DFT results

According to HSE06+D3(BJ), an O vacancy in the near-interface region of amorphous HfO₂ on a single WSe₂ layer (2.0 Å into the amorphous HfO2 from interface 2, at a site bonded to 3 Hf) (remark: one site in one model; shallow levels aren't counted; the defect moves or rebonds away from this site; a lower structure may be missing) has a lowest-energy charge state when the Fermi level lies at the monolayer WSe₂ valence-band edge of 2 e and a stable defect charge at EC − EF = 0 in 1L WSe₂ of 0.00 e.